crystal, system, method, remark, result
amorphous SiO2 surface with an OH density of 4.1 nm⁻², "(1,3-cyclohexadiene)(methylcyclopentadienyl)iridium adsorbed, 1.45 nm² cell", r²SCAN+rVV10, one patch of a glass that a learned potential made; the slab has a lower form, shift in the slab cell's dipole moment caused by adsorption (positive end towards vacuum counted as positive) 0.24 e Å; ΔZPE for adsorption 0.04 eV; harmonic adsorption entropy at 250 °C and 1 bar -193 J/(mol K)
bare amorphous HfO2 surface, "Mo(CO)6 adsorbed, 1.19 nm² cell", transition-state theory on HSE06-D3(BJ)//r²SCAN+rVV10, not checked against measurements; one patch of a glass that a learned potential made, "Arrhenius Ea for molecular desorption at 250 °C 1.10 eV; log10[k_des,mol (s⁻¹)] at 150 °C 4.4; log10[k_des,mol (s⁻¹)] at 250 °C 7.0; log10[k_des,mol (s⁻¹)] at 350 °C 8.7; log10[k_des,mol (s⁻¹)] at 450 °C 9.9"
bare TiN(100) slab, "reaction [C6H5N]H* + InCp → [C6H5N]In* + CpH (InCp = (cyclopentadienyl)indium) at a full inhibitor layer of aniline (bound by aniline → C6H6N* + ½ H2; 4.5 per nm²), less one molecule per cell,, 1.78 nm² cell", r²SCAN+rVV10, -, "reacting H–C bond distance at the saddle point 1.41 angstrom; reacting In–N bond distance at the saddle point 2.33 angstrom; reacting N–H bond distance at the saddle point 1.36 angstrom; TS In–C distance (reacting, shortest of 5) 2.51 angstrom; largest of 5 reacting In–C interatomic distances at the saddle point 4.05 angstrom"
"Ru (0001), bare", "reaction Ru(tmm)(CO)3 → C7H5O3Ru* + H* (by C-H scission; Ru(tmm)(CO)3 = tricarbonyl(trimethylenemethane)ruthenium) at a full inhibitor layer of diethyl disulfide (bound by Et2S2 → 2 C2H5S*; 2.5 per nm²), 1.57 nm² cell, gas at 10 Pa", transition-state theory on rev-vdW-DF2//r²SCAN+rVV10, "not checked against measurements; an unconfirmed saddle; assumes that the H is carried off; the inhibitors move aside, over an unknown barrier; with estimated vibrations", "base-10 logarithm of the per-site net rate in s⁻¹ at 150 °C, assuming no competing reactions -9.8; base-10 logarithm of the per-site net rate in s⁻¹ at 250 °C, assuming no competing reactions -8.2; base-10 logarithm of the per-site net rate in s⁻¹ at 350 °C, assuming no competing reactions -7.0"
bare W(110), "reaction SiH(NMe2)3 → Si(NMe2)3* + H* (SiH(NMe2)3 = tris(dimethylamino)silane) at a full inhibitor layer of aniline (bound by aniline → C6H6N* + ½ H2; 2.7 per nm²), 1.48 nm² cell", r²SCAN+rVV10, -, Bader charge of the reacting W atom at the transition state 0.38 e; Bader charge of the reacting Si atom at the transition state 2.45 e; Bader charge of the reacting H atom at the transition state -0.35 e
bare Cu(111), "reaction Ta(NtBu)(NMe2)3 → Ta(NtBu)(NMe2)2* + NMe2* (Ta(NtBu)(NMe2)3 = (tert-butylimido)tris(dimethylamido)tantalum) at a full inhibitor layer of butanethiol (bound by BuSH → C4H9S* + ½ H2; 6.1 per nm²), 1.48 nm² cell", r²SCAN+rVV10, "not checked against measurements; a product has no bond to the surface, and might desorb; a surface atom is drawn up, over an unknown barrier; includes a rearrangement of the surface", "reaction energy before product desorption, relative to the separated reactants 1.79 eV"